Computed values

compound; symmetry; method; result
C12H12N4O7; #4; r2SCAN+rVV10; conduction-band effective mass along b 8.8 m0
YSc2N3; #164; r2SCAN; "ab-plane effective electron mass 0.24 m0; electron mass parallel to the c-axis 0.23 m0"
Zn4OF6; #137; r2SCAN; "ab-plane effective electron mass 0.40 m0; electron mass parallel to the c-axis 0.42 m0"
TaMoS4; #6; r2SCAN+rVV10; "electron effective mass at 2° from the a axis 0.49 m0; conduction-band effective mass along b 1.1 m0; electron effective mass m_e* at 2° from the (001) normal 17 m0"
C5H8N2O3; #4; r2SCAN+rVV10; "m_e* (10° from [001]) 3.1 m0; conduction-band effective mass along b 3.8 m0; effective mass of conduction electrons along a direction inclined 10° to the reciprocal lattice vector a* 9.4 m0"
CsAgNpS3; #63; r2SCAN+rVV10; "a-axis electron effective mass 2.9 m0; electron mass parallel to the c-axis 3.5 m0; conduction-band effective mass along b 38 m0"
BaScPuO6; #163; r2SCAN; "ab-plane effective electron mass 23 m0; electron mass parallel to the c-axis 27 m0"
LiAg3Mn2O6; #12; r2SCAN+U; "conduction-band effective mass along b 0.56 m0; electron effective mass at 2° from the a axis 0.59 m0; electron effective mass m_e* at 2° from the (001) normal 2.3 m0"
BaSn2VCl8; P-1; r2SCAN+U+rVV10; "electron mass 19° off the [1−1−1] direction 0.72 m0; electron mass 23° off the [111] direction 2.1 m0; electron mass 9° off the [1−11] direction 4.4 m0"
MgTaNbO6; #18; r2SCAN; "electron mass parallel to the c-axis 11 m0; a-axis electron effective mass 14 m0; conduction-band effective mass along b 24 m0"
Cs3RbCo2Br8; P-3m1; r2SCAN+U+rVV10; ab-plane effective electron mass 29 m0
scandium oxide fluoride; #92; r2SCAN; "ab-plane effective electron mass 2.7 m0; electron mass parallel to the c-axis 1.2 m0"
C12H16O2; #14; r2SCAN+rVV10; "electron effective mass at 12° from the a axis 1.6 m0; electron effective mass m_e* at 12° from the (001) normal 5.7 m0; conduction-band effective mass along b 6.9 m0"
C9H11Br2NO2; #2; r2SCAN+rVV10; "electron mass 5° off the [01−1] direction 0.83 m0; electron mass 30° off the [111] direction 13 m0; electron mass 17° off the [1−1−1] direction 30 m0"
C6H6N2S; #14; r2SCAN+rVV10; "electron effective mass at 7° from the a axis 12 m0; conduction-band effective mass along b 22 m0; electron effective mass m_e* at 7° from the (001) normal 44 m0"
SbPS; P1; r2SCAN+rVV10; "electron effective mass m_e* (9° off the b-axis) 0.19 m0; electron mass 29° off the [10−1] direction 0.63 m0; electron mass 14° off the [111] direction 1.2 m0"